First-principles data

- tetragonal NiPtTa4 (P4/mcc, No. 124), (101)-oriented surface, 3.9 Å thick layer: HSE near-Fermi-level density of states (DOS, window half-width ≈ 0.2 eV) 0.777 states/eV per atom
- orthorhombic CoRuTaTi (Pmmm, No. 47), Mn replacing Co, site fraction 1/8: HSE (remark: doubtful: it includes the strain energy of another functional's geometry) substitutional energy 1.55 eV
- Mo8Cr (I4/mmm), (100) surface, 9.3 Å film: r²SCAN near-Fermi-level density of states (DOS, window half-width ≈ 0.2 eV) 0.791 states/eV per atom
- chalcopyrite GaAgSe2, In replacing Ga, site fraction 1/8: DFT-LDA (remark: doubtful: it includes the strain energy of another functional's geometry) substitutional energy 0.23 eV
- monoclinic Al7Cu2Sc3 (C2/m, No. 12): DFT-LDA near-Fermi-level density of states (DOS, window half-width ≈ 0.4 eV) 0.428 states/eV per atom
- rhombohedral Sb4Se3 (R-3m, No. 166), neutral vacancy on the Se sublattice (6-fold site), Sb-rich limit, 28-atom supercell: HSE06+D3(BJ) (remark: doubtful: it includes the strain energy of another functional's geometry) formation energy 1.95 eV
- tetragonal PdRh2Si2 (P4/mbm, No. 127), neutral vacancy on the Pd sublattice, 30-atom host supercell, chemical potentials taken from the elemental phases: GGA-PBEsol formation energy 1.40 eV
- rhombohedral ZnPd4Sc2Y (R-3m, No. 166): GGA-PBEsol elastic tensor component C33 103.9 GPa, elastic tensor component C44 17.32 GPa, ν (Hill average) 0.396, vL (polycrystal) 4.079 km s⁻¹, polycrystalline transverse sound velocity 1.694 km s⁻¹, elastic Debye temperature θD 219.9 K
- cubic Fe4Si3Ge (Im-3m, No. 229): GGA-PBEsol G_Hill 98.96 GPa, polycrystalline Young's modulus (Hill) 261.6 GPa, highest Gamma-point phonon wavenumber of the calculated cell 380.3 cm-1, alloy formation enthalpy from the Pm-3m parent compounds FeSi and FeGe 28.00 meV atom⁻¹, ν (Hill average) 0.322, vL (polycrystal) 7.143 km s⁻¹
- MgCd3S3Se (P3m1), (11-20) surface, 4.1 Å film: DFT-LDA calculated band-gap energy 2.49 eV
- tetragonal Al6IrLa (P4/mmm, No. 123), Y replacing La, site fraction 1/4: PET-OMAD-S (machine-learned potential) substitutional energy 0.00 eV
- CdI2, neutral vacancy on the I sublattice in a sheet, I-rich limit, 36-atom supercell: MACE-MPA-0+D3(BJ) (machine-learned potential) formation energy 2.09 eV
- D022 NbAl3 (I4/mmm), As substituting for Nb, 20% As: HSE12s near-Fermi-level density of states (DOS, window half-width ≈ 0.4 eV) 0.176 states/eV per atom
- tetragonal Hf3Ba4S10 (I4/mmm, No. 139), Bi replacing Hf (site 2 of 2), site fraction 1/6: r²SCAN substitutional energy 6.32 eV
- orthorhombic Cd3MgO4 (Pmmm, No. 47): GGA-PBEsol bulk modulus B0 148 GPa
- orthorhombic NbY3O7 (C2221, No. 20), neutral vacancy on the Y sublattice (7-fold site), 44-atom supercell: HSE calculated E_LUMO − E_HOMO 1.988 eV, total magnetic moment per cell 3 μB, maximum atom-resolved spin moment 0.861 μB